At the r2SCAN+rVV10 shifted to the HSE06 gap level, orthorhombic PuLiSbS4 [No. 74] shows a long-wavelength index of refraction of 2.89, an optical dielectric constant of 8.34, a refractive index at 589 nm of 2.74, a birefringence in the long-wavelength limit of 0.117, a Δn(589 nm) of 0.299 and a direct-transition absorption onset at α = 1 × 10⁴ cm⁻¹ of 1.05 eV.
At the r2SCAN shifted to the HSE06 gap level, cubic In2CaO4 [No. 227] shows a long-wavelength index of refraction of 1.88, an optical dielectric constant of 3.54, a refractive index at 589 nm of 1.92, a V_d of 31, a direct-transition absorption onset at α = 1 × 10⁴ cm⁻¹ of 4.34 eV and a theoretical energy difference ΔE (absorption onset minus band gap) of 0.77 eV.
According to r2SCAN+rVV10 shifted to the HSE06 gap, monoclinic PaRbCs2Se4 [No. 10] has a long-wavelength index of refraction of 2.17, an optical dielectric constant of 4.72, a refractive index at 589 nm of 2.36, a birefringence in the long-wavelength limit of 0.203, a Δn(589 nm) of 0.282 and a direct-transition absorption onset at α = 1 × 10⁴ cm⁻¹ of 2.50 eV.
According to r2SCAN shifted to the HSE06 gap, TiNF [P4/nmm] has a long-wavelength index of refraction of 2.63, an optical dielectric constant of 6.92, a refractive index at 589 nm of 3.15, a birefringence in the long-wavelength limit of 0.788, a Δn(589 nm) of 1.403 and a direct-transition absorption onset at α = 1 × 10⁴ cm⁻¹ of 2.24 eV.
At the r2SCAN+U+rVV10 shifted to the HSE06 gap level, monoclinic FeTlNaCl5 [No. 15] shows a long-wavelength index of refraction of 1.83, an optical dielectric constant of 3.34, a refractive index at 589 nm of 1.93, a birefringence in the long-wavelength limit of 0.050, a Δn(589 nm) of 0.068 and a direct-transition absorption onset at α = 1 × 10⁴ cm⁻¹ of 2.72 eV.
According to r2SCAN shifted to the HSE06 gap, monoclinic RhNa3F6 [No. 14] has a long-wavelength index of refraction of 1.50, an optical dielectric constant of 2.24, a refractive index at 589 nm of 1.51, a birefringence in the long-wavelength limit of 0.005, a Δn(589 nm) of 0.005 and a V_d of 56.
At the r2SCAN shifted to the HSE06 gap level, monoclinic PuBa2Cs2O6 [No. 12] shows a long-wavelength index of refraction of 1.84, an optical dielectric constant of 3.38, a refractive index at 589 nm of 1.89, a birefringence in the long-wavelength limit of 0.078, a Δn(589 nm) of 0.092 and a direct-transition absorption onset at α = 1 × 10⁴ cm⁻¹ of 2.67 eV.
At the r2SCAN+rVV10 shifted to the HSE06 gap level, monoclinic AgCl2 [No. 12] shows a long-wavelength index of refraction of 2.84, an optical dielectric constant of 8.05, a birefringence in the long-wavelength limit of 1.513, a Δn(589 nm) of 1.862, a direct-transition absorption onset at α = 1 × 10⁴ cm⁻¹ of 1.48 eV and a theoretical energy difference ΔE (absorption onset minus band gap) of 0.05 eV.
At the r2SCAN shifted to the HSE06 gap level, rhombohedral U3PtTl2O12 [No. 166] shows a long-wavelength index of refraction of 2.17, an optical dielectric constant of 4.73, a refractive index at 589 nm of 2.27, a birefringence in the long-wavelength limit of 0.099, a Δn(589 nm) of 0.110 and a V_d of 17.
According to r2SCAN+U shifted to the HSE06 gap, LiMn3CrO8 [R3m] has a long-wavelength index of refraction of 2.34, an optical dielectric constant of 5.47, a refractive index at 589 nm of 2.50, a birefringence in the long-wavelength limit of 0.036, a Δn(589 nm) of 0.032 and a direct-transition absorption onset at α = 1 × 10⁴ cm⁻¹ of 2.60 eV.
At the r2SCAN+U shifted to the HSE06 gap level, monoclinic NiLiF4 [No. 12] shows a long-wavelength index of refraction of 1.66, an optical dielectric constant of 2.77, a refractive index at 589 nm of 1.71, a birefringence in the long-wavelength limit of 0.264, a Δn(589 nm) of 0.300 and a V_d of 21.
At the r2SCAN shifted to the HSE06 gap level, 2H-TaLiSe2 shows a long-wavelength index of refraction of 3.39, an optical dielectric constant of 11.5, a refractive index at 589 nm of 4.39, a birefringence in the long-wavelength limit of 0.684, a Δn(589 nm) of 1.520 and a direct-transition absorption onset at α = 1 × 10⁴ cm⁻¹ of 1.81 eV.
At the r2SCAN+rVV10 shifted to the HSE06 gap level, monoclinic TiPtS4 [No. 10] shows a long-wavelength index of refraction of 3.68, an optical dielectric constant of 13.6, a refractive index at 589 nm of 3.31, a birefringence in the long-wavelength limit of 0.882, a Δn(589 nm) of 1.253 and a direct-transition absorption onset at α = 1 × 10⁴ cm⁻¹ of 1.35 eV.
According to r2SCAN+rVV10 shifted to the HSE06 gap, trigonal SnMg2Tl3Cl9 [No. 164] has a long-wavelength index of refraction of 1.96, an optical dielectric constant of 3.83, a refractive index at 589 nm of 2.01, a birefringence in the long-wavelength limit of 0.017, a Δn(589 nm) of 0.017 and a V_d of 23.
At the r2SCAN+rVV10 shifted to the HSE06 gap level, monoclinic SnIn2Tl2Cl6 [No. 12] shows a long-wavelength index of refraction of 2.14, an optical dielectric constant of 4.59, a refractive index at 589 nm of 2.28, a birefringence in the long-wavelength limit of 0.085, a Δn(589 nm) of 0.133 and a direct-transition absorption onset at α = 1 × 10⁴ cm⁻¹ of 3.08 eV.
At the r2SCAN+rVV10 shifted to the HSE06 gap level, triclinic C24H26Br2Si2 [No. 2] shows a long-wavelength index of refraction of 1.82, an optical dielectric constant of 3.32, a refractive index at 589 nm of 1.93, a birefringence in the long-wavelength limit of 0.342, a Δn(589 nm) of 0.509 and a V_d of 6.4.
At the r2SCAN shifted to the HSE06 gap level, Cu6TaVS8 [P-4m2] shows a long-wavelength index of refraction of 2.56, an optical dielectric constant of 6.56, a refractive index at 589 nm of 2.82, a birefringence in the long-wavelength limit of 0.001, a Δn(589 nm) of 0.002 and a direct-transition absorption onset at α = 1 × 10⁴ cm⁻¹ of 2.56 eV.
At the r2SCAN shifted to the HSE06 gap level, monoclinic HfCu2Se2S [No. 12] shows a long-wavelength index of refraction of 2.95, an optical dielectric constant of 8.71, a refractive index at 589 nm of 3.41, a birefringence in the long-wavelength limit of 0.130, a Δn(589 nm) of 0.313 and a direct-transition absorption onset at α = 1 × 10⁴ cm⁻¹ of 1.70 eV.
At the r2SCAN shifted to the HSE06 gap level, monoclinic PrSO4Cl [No. 14] shows a long-wavelength index of refraction of 1.77, an optical dielectric constant of 3.15, a refractive index at 589 nm of 1.80, a birefringence in the long-wavelength limit of 0.031, a Δn(589 nm) of 0.033 and a V_d of 53.
At the r2SCAN+U+rVV10 shifted to the HSE06 gap level, Np2VCl8 [C2/m] shows a long-wavelength index of refraction of 1.91, an optical dielectric constant of 3.66, a refractive index at 589 nm of 1.96, a birefringence in the long-wavelength limit of 0.149, a Δn(589 nm) of 0.191 and a V_d of 22.
According to r2SCAN+U shifted to the HSE06 gap, orthorhombic Ni3OF5 [No. 31] has a long-wavelength index of refraction of 1.69, an optical dielectric constant of 2.84, a refractive index at 589 nm of 1.74, a birefringence in the long-wavelength limit of 0.054, a Δn(589 nm) of 0.065 and a V_d of 13.
According to r2SCAN shifted to the HSE06 gap, SrCa3Mg4Si8O24 [P2] has a long-wavelength index of refraction of 1.66, an optical dielectric constant of 2.76, a refractive index at 589 nm of 1.67, a birefringence in the long-wavelength limit of 0.029, a Δn(589 nm) of 0.030 and a V_d of 75.
According to r2SCAN shifted to the HSE06 gap + SOC, monoclinic TlK3Rb2Br6 [No. 12] has a long-wavelength index of refraction of 1.71, an optical dielectric constant of 2.92, a refractive index at 589 nm of 1.75, a birefringence in the long-wavelength limit of 0.007, a Δn(589 nm) of 0.008 and a V_d of 25.
According to r2SCAN shifted to the HSE06 gap, Rb4MgCdSn2 [C2/m] has a long-wavelength index of refraction of 3.19, an optical dielectric constant of 10.2, a refractive index at 589 nm of 3.41, a birefringence in the long-wavelength limit of 0.750, a Δn(589 nm) of 1.520 and a direct-transition absorption onset at α = 1 × 10⁴ cm⁻¹ of 0.92 eV.